Computed values

At the r2SCAN meta-GGA level, a substitutional nitrogen impurity at the oxygen site complexed with a substitutional gallium impurity at the aluminum site (N_O–Ga_Al) in alpha-Al2O3 (charge +3) (remark: such values missed their lab check, which had only other elements) shows an initial-state Al 2p binding-energy shift from the perfect crystal (one atom 2.1 Å from the defect's centre, the lower in value of 2 sorts there) of 1.24 eV, an initial-state Al 2p binding-energy shift from the perfect crystal (one atom 2.1 Å from the defect's centre, the higher in value of 2 sorts there) of 1.52 eV, an initial-state Al 2p binding-energy shift from the perfect crystal (one atom 2.5 Å from the defect's centre) of 1.62 eV and an initial-state Al 2p binding-energy shift from the perfect crystal (one atom 3.8 Å from the defect's centre) of 1.49 eV.
At the r²SCAN ΔSCF on r²SCAN+rVV10 geometries level, an O atom (in C6H16O4V; bonded to C and V; accepting an H bond from O; one of 2 alike) of the adsorbed product of the step O-VO(OiPr)2* + H2O → O-V(OH)2(OiPr)2* (earlier: VO(OiPr)3 binds at O-H and loses OiPr as iPrOH) on SiO2(101) (α-cristobalite, single SiOH: 4.9 nm⁻²) (coverage 0.61 per nm²) (remark: not checked against measurements; the product may have lower forms) shows a core-level O 1s binding-energy shift (relative to O bonded to C and V in gaseous VO(OiPr)3) of 0.55 eV, an initial-state part of the O 1s shift (relative to O bonded to C and V in gaseous VO(OiPr)3) of 1.40 eV and a final-state (screening) part of the O 1s shift (relative to O bonded to C and V in gaseous VO(OiPr)3) of -0.85 eV.
At the r²SCAN+rVV10 level, initially pristine α-MoO3(010) with HBr adsorbed at 3.1 nm⁻² (1.29 nm² cell) (remark: a rebuilt layer, which a real surface needn't reach; the slab may be too thin) shows a highest occupied level of the slab's upper half (relative to vacuum) of -6.72 eV and a lowest unoccupied level of the slab's upper half (relative to vacuum) of -6.41 eV.
According to r2SCAN meta-GGA, a Ga atom (bonded to 5 O; 3.15 Å from the defect) at an O vacancy with two H 3.6 and 3.9 Å away (charge +2; as one H on metal and a hydroxyl; the missing O was bonded to 1 In and 3 Zn; the metals nearest to the vacant site are Zn at 1.7 Å, Zn at 2.2 Å, Zn at 2.2 Å, In at 2.5 Å and Zn at 3.0 Å) in amorphous multicomponent oxide with In, Ga and Zn cations in a mole ratio of 2:1:3 (remark: such values missed their lab check; a learned potential made the glass) has a quadrupole coupling C_Q of ⁷¹Ga of 7.6 MHz and a field-gradient asymmetry η of 0.32.